Simulation summary

compound & system & method & remark & d$_{min}$(Ti–Br) [Å] & distance from Ti to its farthest bonded Br neighbor [Å] & d(Ti–O_surf) [Å] & height z (z = 0 at the top heavy atom of the adsorbate-free surface) [Å] \\
\hline
SiO$_{2}$(101) (α-cristobalite, OSiMe3: 2.4 nm⁻², OH: 2.4 nm⁻²) & Ti atom (bonded to 4 Br, and to O of the surface) of intact adsorbed TiBr4, adsorbed at an areal density of 0.61/nm² & r²SCAN+rVV10 & one of several forms of this termination & 2.32 & 2.40 & 2.27 & -1.3 \\